Q: What does DFT-PBEsol give for GeSn2N4 in P21/m, monoclinic (remark: without LO-TO splitting)?
A: The top optical phonon is 832 cm-1.

Q: What does DFT-PBE give for a neutral Ti vacancy in TiNbRu2 in P4/mmm (32-atom cell)?
A: The density of states within about 0.4 eV of the Fermi level is 0.609 states/eV per atom.

Q: What does PBE+D3(BJ) give for WSTe in P-6m2, hexagonal?
A: The lattice constant a is 3.308 Å and the lattice constant c is 12.94 Å.

Task: estimate the optB88-vdW result for Pb at the Tl position (site 2 of 2) in Tl4TiSnF12 in P-3m1, trigonal (substitution level 1/8).
Answer: net spin moment of the cell 0.999 μB and largest spin moment on one atom 0.326 μB

Q: What does DFT-PBE give for a (001)-oriented orthorhombic SrCuO2 surface (d_slab = 4.0 Å)?
A: The ionization energy is 4.2 eV.

Task: estimate the r²SCAN+D3(BJ) result for a two-dimensional crystal of Ta2PdSe6 in C2/m, monoclinic (2-layer).
Answer: mean distance to the nearest neighbour 2.527 Å, height between the outermost atoms 10.09 Å and mean spacing of the layers 6.233 Å

Task: estimate the PET-OMAD-S (machine-learned potential) result for In8As3PSb4 in P3m1, trigonal.
Answer: volume 31 Å³/atom

Task: estimate the DFT (r2SCAN) result for vanadium at the Hf position (6-fold site) in Hf3Ge2 in P4/mbm, tetragonal (substitution level 1/18).
Answer: lattice constant a 7.100 Å, lattice constant c 3.667 Å, mean distance from the doped site to its 6 nearest neighbours 2.714 Å and change in volume per atom -1.381 %